Simulation summary

According to scalar-relativistic r2SCAN, an isolated pair of neutral Rb and Ru atoms (lowest electronic state found, spin-unrestricted) has a ⟨S²⟩(R = 0.7 Å) of 0.75, a ⟨S²⟩(R = 0.8 Å) of 0.75, a ⟨S²⟩(R = 0.9 Å) of 0.75, a ⟨S²⟩(R = 1 Å) of 0.75, a ⟨S²⟩(R = 1.1 Å) of 0.75 and a ⟨S²⟩(R = 1.2 Å) of 0.75.